Calculated properties

- silicon-rich hydrogenated amorphous silicon nitride (SiN:H) with 13% H (modelled as Si52N56H16), reaction Si-Si + HCl → Si-Cl + H-Si of one molecule with one Si-Si bond, at one 2.44 Å bond picked as typical, with the attacked Si bonded to 3 N and 1 Si, and the leaving Si to 3 N and 1 Si at angles of 90°, 114° and 119° to the bond: r2SCAN on r2SCAN+rVV10 geometries (remark: barely checked against measurements; the glass is a bond-switching model; probably about 0.2 eV too low, to judge by coupled cluster on molecules) barrier height ΔE‡ relative to the infinitely separated molecule and glass 4.25 eV, Ea (from the molecule's lowest state next to the bond) 0.06 eV
- 2×1-reconstructed Si₀.₅Ge₀.₅(100) surface, one Cl per dimer atom, etch step (*Ge)2(*GeCl)SiCl + Cl(g) → (*Ge)2SiCl2 + *GeCl• (Cl• breaking the Si-Ge dimer bond, from the Si side), bonded neighbors of one Si in the initial state: Cl (2.04 Å), Ge (2.38 Å), Ge (2.39 Å), Ge (2.46 Å), lateral cell area 1.22 nm²: rev-vdW-DF2//r2SCAN+rVV10 (remark: r2SCAN+rVV10 missed its lab check on barriers; its electronic state is in doubt; one random arrangement of the alloy; semilocal DFT tends to lower or remove radicals' barriers; without the halogen atom's spin-orbit coupling) transition-state energy vs. reactants at infinite separation -1.74 eV
- amorphous SiBCN with 8 at.% H (Si₂₈B₂₄N₅₄C₈H₁₀ model), reaction B-N + HBr → B-Br + H-N of one molecule with one B-N bond, typical-bond average, N = 2: r2SCAN on r2SCAN+rVV10 geometries (remark: barely checked against measurements; the glass is a bond-switching model; this glass's gap and easiest reactions may be those of defects; probably about 0.2 eV too low, to judge by coupled cluster on molecules; many such bonds gave no path; the molecule may have easier ways to react; at some sites the attacked bond doesn't fully break) barrier height ΔE‡ relative to the infinitely separated molecule and glass 2.74 eV, Ea (from the molecule's lowest state next to the bond) 1.63 eV
- Si(111) covered by 1 ML H (one per top Si atom), etch step (*Si)GeCl3 + Cl(g) → *Si• + GeCl4(g) (Cl• breaking the last Ge-Si back bond, from the Ge side), periodic surface cell, 1.15 nm² in area: r2SCAN+rVV10 (remark: this method missed its lab check on barriers; semilocal DFT tends to lower or remove radicals' barriers; without the halogen atom's spin-orbit coupling) transition-state energy vs. reactants at infinite separation -0.08 eV
- a-Ta₂O₅, reaction Ta-O + H2S → Ta-SH + H-O of one molecule with one Ta-O bond, single reaction site picked for a low TS: breaking bond 1.84 Å, first shell of attacked Ta 6 O, first shell of leaving O 2 Ta, angle at leaving atom 141°: PBE0-D3(BJ) on r2SCAN+rVV10 geometries (remark: barely checked against measurements; a learned potential made the glass; other bonds change too; probably about 0.2 eV too low, to judge by coupled cluster on molecules; the search is unsure in glasses with a metal; the attacked bond doesn't fully break; a higher saddle may lie on the way) barrier height ΔE‡ relative to the infinitely separated molecule and glass 0.69 eV
- amorphous Ta3N5, reaction Ta-N + NH3 → Ta-NH2 + H-N of one molecule with one Ta-N bond, mean over 2 typical bonds: PBE0-D3(BJ) on r2SCAN+rVV10 geometries (remark: barely checked against measurements; a learned potential made the glass; probably about 0.2 eV too low, to judge by coupled cluster on molecules; the search is unsure in glasses with a metal; the molecule may have easier ways to react; at some sites the attacked bond doesn't fully break) barrier height ΔE‡ relative to the infinitely separated molecule and glass 2.39 eV
- a-ZrO₂, reaction Zr-O + HBr → Zr-Br + H-O of one molecule with one Zr-O bond, lowest value found among bonds of this type: PBE0-D3(BJ) on r2SCAN+rVV10 geometries (remark: barely checked against measurements; a learned potential made the glass; probably about 0.2 eV too low, to judge by coupled cluster on molecules; the search is unsure in glasses with a metal; the molecule may have easier ways to react) barrier height ΔE‡ relative to the infinitely separated molecule and glass 1.12 eV
- a-Zr₂Al₂O₇, reaction Zr-O + NH3 → Zr-NH2 + H-O of one molecule with one Zr-O bond, lowest value found among bonds of this type: r2SCAN+rVV10 (remark: barely checked against measurements; a learned potential made the glass; probably about 0.2 eV too low, to judge by coupled cluster on molecules; the search is unsure in glasses with a metal; the attacked bond doesn't fully break) barrier height ΔE‡ relative to the infinitely separated molecule and glass 1.03 eV
- a-SiCN:H (21 at.% H, Si₄₆N₃₂C₂₆H₂₈), reaction Si-H + H2 → Si-H + H2 of one molecule with one Si-H bond, at a representative 1.49 Å Si–H bond, with the attacked Si coordinated by 1 H, 1 N and 2 C, and the leaving H by 1 Si: rev-vdW-DF2 on r2SCAN+rVV10 geometries (remark: barely checked against measurements; the glass is a bond-switching model; other bonds change too; this glass's gap and easiest reactions may be those of defects; probably about 0.2 eV too low, to judge by coupled cluster on molecules) barrier height ΔE‡ relative to the infinitely separated molecule and glass 2.53 eV, Ea (from the molecule's lowest state next to the bond) 2.36 eV
- fluorinated monoclinic HfO2(-111), with 18.3 F per nm², ligand transfer F* + AlCl(CH3)2 → CH3* + AlFCl(CH3), which hands CH3 to a top Hf atom (originally bonded to 5 F and 3 O; already with 1 CH3 in place of as many F), 1.31 nm² cell: rev-vdW-DF2//r2SCAN+rVV10 (remark: r2SCAN+rVV10 missed its lab check on barriers; a higher saddle may lie on the way; a lower path may exist; a surface atom is also pulled from its site; the barrier may be largely the molecule's release from another site; the starting surface has a lower form; the surface is metastable, as it has a lower form) transition-state energy vs. reactants at infinite separation -0.04 eV
- borosilicate glass (Si₃₀B₈O₇₂ model, Si:B = 15:4), reaction B-O + HCl → B-Cl + H-O of one molecule with one B-O bond, lowest value found among bonds of this type: r2SCAN on r2SCAN+rVV10 geometries (remark: barely checked against measurements; the glass is a bond-switching model; probably about 0.2 eV too low, to judge by coupled cluster on molecules; the attacked bond doesn't fully break) barrier height ΔE‡ relative to the infinitely separated molecule and glass 0.67 eV
- BPSG (Si₂₈B₆P₄O₇₅ model, Si:B:P = 14:3:2), reaction P=O + H2 → P(H)-OH of one molecule with one P=O bond, at one 1.46 Å bond picked for a low transition state, with the attacked P bonded to O at 1.46, O at 1.56, O at 1.57 and O at 1.58 Å, and the double bond's O to 1 P: r2SCAN+rVV10 (remark: barely checked against measurements; the glass is a bond-switching model; other bonds change too; probably about 0.2 eV too low, to judge by coupled cluster on molecules; the highest of 2 saddles) barrier height ΔE‡ relative to the infinitely separated molecule and glass 1.43 eV, Ea (from the molecule's lowest state next to the bond) 1.23 eV
- a-HfSiO₄, reaction Si-O + H2S → Si-SH + H-O of one molecule with one Si-O bond, one representative site, d(Si–O) = 1.62 Å, ∠Si–O–Si = 138°, attacked Si bound to 4 O, leaving O to 2 Si: PBE0-D3(BJ) on r2SCAN+rVV10 geometries (remark: barely checked against measurements; a learned potential made the glass; probably about 0.2 eV too low, to judge by coupled cluster on molecules; the search is unsure in glasses with a metal) barrier height ΔE‡ relative to the infinitely separated molecule and glass 2.45 eV, Ea (from the molecule's lowest state next to the bond) 2.51 eV
- amorphous Hf2Si2O5N2, reaction Hf-O + H2 → Hf-H + H-O of one molecule with one Hf-O bond, at one 2.33 Å bond picked as typical, with the attacked Hf bonded to 5 O and 2 N, and the leaving O to 1 Si and 2 Hf at angles of 87° and 108° to the bond: r2SCAN on r2SCAN+rVV10 geometries (remark: barely checked against measurements; a learned potential made the glass; probably about 0.2 eV too low, to judge by coupled cluster on molecules; the search is unsure in glasses with a metal; the attacked bond doesn't fully break) barrier height ΔE‡ relative to the infinitely separated molecule and glass 1.82 eV
- otherwise H-covered diamond(111), reaction SiH2(g) → SiH2* (addition to dangling bonds; the Si atom bridges the two sites) at two neighbouring top atoms (bare C and bare C), 0.88 nm² cell: ωB97M-V//r2SCAN+rVV10 (remark: r2SCAN+rVV10 missed its lab check on barriers; a lower path may exist; a spin crossing wasn't calculated; a structure isn't fully relaxed; its electronic state is in doubt) saddle-point energy relative to the separated reactants -2.61 eV
- hydroxylated (101) surface of α-cristobalite SiO₂, 4.9 OH nm⁻², all single silanols, reaction O-La(iPrCp)2* + O3 → O-La(iPrCp)(iPrCpO3)* (oxidant's insertion; following O-H* + La(iPrCp)3 → O-La(iPrCp)2* + iPrCpH; the grafted La is bonded to two O and two OH of the surface), slab model with a 1.63 nm² lateral cell: RPBE//r2SCAN+rVV10 (remark: not checked against measurements; a barrierless path may exist; a higher saddle may lie on the way; one determinant describes ozone poorly; the reference surface relaxed to a lower form) saddle-point energy relative to the separated reactants 0.58 eV
- Si₄₀C₄₄H₆₀ model of a-SiC:H at 42 at% H, reaction Si-C + HCl → Si-Cl + H-C of one molecule with one Si-C bond, single 1.9 Å bond chosen for low ETS, 4 C around the attacked Si and 4 Si around the leaving C, whose other bonds make 84°, 104° and 136° with this one: PBE0-D3(BJ) on r2SCAN+rVV10 geometries (remark: barely checked against measurements; the glass is a bond-switching model; probably about 0.2 eV too low, to judge by coupled cluster on molecules; the highest of 2 saddles) barrier height ΔE‡ relative to the infinitely separated molecule and glass 0.46 eV, Ea (from the molecule's lowest state next to the bond) 0.71 eV
- hydroxylated rutile-phase SnO₂(110) bearing 4.7 terminal and 4.7 bridging OH groups per nm², reaction O-H* + ZnEt2 → O-ZnEt* + C2H6 (first ligand exchange), slab model with a 1.29 nm² lateral cell: RPBE//r2SCAN+rVV10 (remark: r2SCAN+rVV10 missed its lab check on barriers; sensitive to the slab's thickness; the path was followed in a higher electronic state) saddle-point energy relative to the separated reactants 0.88 eV, Eb,rev referenced to the adsorbed products 1.56 eV
- F-covered bixbyite In₂O₃(111) with 3.4 F atoms per nm², ligand transfer F* + AlH(CH3)2 → H* + AlF(CH3)2, which hands H to a top In atom (originally bonded to 3 O and 3 F), periodic surface cell, 1.78 nm² in area: rev-vdW-DF2//r2SCAN+rVV10 (remark: r2SCAN+rVV10 missed its lab check on barriers; a higher saddle may lie on the way; a lower path may exist; the barrier may be largely the molecule's release from another site) transition-state energy vs. reactants at infinite separation -1.09 eV, reverse barrier height referenced to the adsorbed products 0.47 eV
- a-GeSe₂, reaction Se-Se + HBr → Se-Br + H-Se of one molecule with one Se-Se bond, at one 2.34 Å bond picked for a low transition state and for a low product, with the attacked Se bonded to 1 Se and 1 Ge, and the leaving Se to 1 Se and 1 Ge at an angle of 101° to the bond: PBE0-D3(BJ) on r2SCAN+rVV10 geometries (remark: barely checked against measurements; a learned potential made the glass; other bonds change too; probably about 0.2 eV too low, to judge by coupled cluster on molecules; the highest of 2 saddles; counted from a lower form of the glass) barrier height ΔE‡ relative to the infinitely separated molecule and glass 0.71 eV
- amorphous Si₄₄O₆₆ cell representing SiOₓ at x = 1.5, reaction Si-O + NH3 → Si-NH2 + H-O of one molecule with one Si-O bond, one representative site, d(Si–O) = 1.63 Å, ∠Si–O–Si = 156°, attacked Si bound to 4 O, leaving O to 2 Si: PBE0-D3(BJ) on r2SCAN+rVV10 geometries (remark: barely checked against measurements; the glass is a bond-switching model; probably about 0.2 eV too low, to judge by coupled cluster on molecules) barrier height ΔE‡ relative to the infinitely separated molecule and glass 1.69 eV, Ea (from the molecule's lowest state next to the bond) 2.04 eV
- a-Ga₂O₃, reaction Ga-O + NH3 → Ga-NH2 + H-O of one molecule with one Ga-O bond, typical-bond average, N = 3: r2SCAN on r2SCAN+rVV10 geometries (remark: barely checked against measurements; a learned potential made the glass; probably about 0.2 eV too low, to judge by coupled cluster on molecules; the search is unsure in glasses with a metal; at some sites the attacked bond doesn't fully break; a higher saddle may lie on the way; at some sites it includes a lasting rearrangement of the glass) barrier height ΔE‡ relative to the infinitely separated molecule and glass 2.51 eV
- unpassivated θ-TaN(0001) terminated by Ta, etch step CH3F(g) → CH3 (on 3 Ta) + F (on 3 Ta) (CH3F breaking its C-F bond), periodic surface cell, 0.89 nm² in area: r2SCAN+rVV10 (remark: not checked against measurements; a structure isn't fully relaxed; its electronic state is in doubt; the surface is metastable, as it has a lower form) transition-state energy vs. reactants at infinite separation -0.07 eV
- hybrid organosilica glass (SiCOH) with CH₂ substituted for one in four bridging oxygens (simulation cell Si₃₂C₁₆O₄₈H₃₂), reaction Si-C + CH3OH → Si-OCH3 + H-C of one molecule with one Si-C bond, one typical bond, r = 1.85 Å, θ(Si–C–X) = 109°/109°/110°, nearest neighbors of attacked Si: 2 O and 2 C, of leaving C: 2 H and 2 Si: rev-vdW-DF2 on r2SCAN+rVV10 geometries (remark: barely checked against measurements; the glass is a bond-switching model; probably about 0.2 eV too low, to judge by coupled cluster on molecules) barrier height ΔE‡ relative to the infinitely separated molecule and glass 1.83 eV, Ea (from the molecule's lowest state next to the bond) 1.91 eV
- a-MgSiO₃, reaction Si-O + H2 → Si-H + H-O of one molecule with one Si-O bond, single site picked for low TS energy, d(Si–O) = 1.65 Å, attacked Si coordination 4 O, leaving O coordination 1 Si + 2 Mg, angles to the bond at that O = 93°, 113°: r2SCAN on r2SCAN+rVV10 geometries (remark: barely checked against measurements; a learned potential made the glass; other bonds change too; probably about 0.2 eV too low, to judge by coupled cluster on molecules; the search is unsure in glasses with a metal; the highest of 2 saddles) barrier height ΔE‡ relative to the infinitely separated molecule and glass 1.72 eV, Ea (from the molecule's lowest state next to the bond) 1.51 eV
- carbon-doped oxide (SiCOH) with one CH3 for every three Si (amorphous Si₃₀C₁₀O₅₅H₃₀ model), reaction Si-O + CH3OH → Si-OCH3 + H-O of one molecule with one Si-O bond, one typical bond, r = 1.64 Å, θ(Si–O–Si) = 132°, nearest neighbors of attacked Si: 3 O and 1 C, of leaving O: 2 Si: PBE0-D3(BJ) on r2SCAN+rVV10 geometries (remark: barely checked against measurements; the glass is a bond-switching model; probably about 0.2 eV too low, to judge by coupled cluster on molecules) barrier height ΔE‡ relative to the infinitely separated molecule and glass 1.28 eV, Ea (from the molecule's lowest state next to the bond) 1.71 eV
- a-SrTiO₃, reaction Sr-O + H2 → Sr-H + H-O of one molecule with one Sr-O bond, typical-bond average, N = 3: PBE0-D3(BJ) on r2SCAN+rVV10 geometries (remark: barely checked against measurements; a learned potential made the glass; probably about 0.2 eV too low, to judge by coupled cluster on molecules; the search is unsure in glasses with a metal; reducing the cations instead may be far more favourable; many such bonds gave no path; at some sites the attacked bond doesn't fully break) barrier height ΔE‡ relative to the infinitely separated molecule and glass 1.53 eV
- amorphous porous organosilicate (SiCOH) with a 2:3 molar ratio of methyl groups to silicon (Si₂₇C₁₈O₄₅H₅₄ structural model), reaction Si-O + H2S → Si-SH + H-O of one molecule with one Si-O bond, one typical bond, r = 1.63 Å, θ(Si–O–Si) = 143°, nearest neighbors of attacked Si: 3 O and 1 C, of leaving O: 2 Si: r2SCAN on r2SCAN+rVV10 geometries (remark: barely checked against measurements; the glass is a bond-switching model; probably about 0.2 eV too low, to judge by coupled cluster on molecules) barrier height ΔE‡ relative to the infinitely separated molecule and glass 2.16 eV, Ea (from the molecule's lowest state next to the bond) 2.34 eV
- amorphous sp²-bonded BN, reaction B-N + H2S → B-SH + H-N of one molecule with one B-N bond, at one 1.48 Å bond picked for a low transition state and for a low product, with the attacked B bonded to 3 N, and the leaving N to 3 B at angles of 102° and 143° to the bond: r2SCAN+rVV10 (remark: barely checked against measurements; the glass is a bond-switching model; probably about 0.2 eV too low, to judge by coupled cluster on molecules; the highest of 2 saddles) barrier height ΔE‡ relative to the infinitely separated molecule and glass 0.11 eV, Ea (from the molecule's lowest state next to the bond) 0.64 eV
- a-GeO₂, reaction Ge-O + HBr → Ge-Br + H-O of one molecule with one Ge-O bond, one representative site, d(Ge–O) = 1.76 Å, ∠Ge–O–Ge = 116°, attacked Ge bound to 4 O, leaving O to 2 Ge: r2SCAN on r2SCAN+rVV10 geometries (remark: barely checked against measurements; a learned potential made the glass; probably about 0.2 eV too low, to judge by coupled cluster on molecules; the highest of 2 saddles; the attacked bond doesn't fully break) barrier height ΔE‡ relative to the infinitely separated molecule and glass 0.86 eV, Ea (from the molecule's lowest state next to the bond) 0.56 eV